Computed values

Boltzmann equation in r2SCAN+U run on WBO3 (P6322, #182) finished: coherence fraction κC/κL at 300 K (r2SCAN+U, BTE) = 0.55 %, r2SCAN+U BTE mode-averaged phonon linewidth normalized by frequency at 300 K = 0.77 %
HSE06 hybrid DFT run on MgNb4O10 (P1, #1) finished: calculated band gap = 1.26 eV